hexagonal Mg$_{3}$BN$_{3}$ by r2SCAN+rVV10 => calculated widest gap near the Fermi level 1.771 eV, calculated gap between filled and empty levels 1.771 eV